Within rigid-ion Morse (force field), cubic GeO₈Zr₃ (space group P4̄3m) is found to have a G_H of 89.00 GPa, a Young's modulus (Voigt–Reuss–Hill average) of 239.3 GPa, an elastic constant C11 of 503.4 GPa, an elastic constant C12 of 132.9 GPa, an elastic constant C44 of 51.83 GPa and a ν_H of 0.344.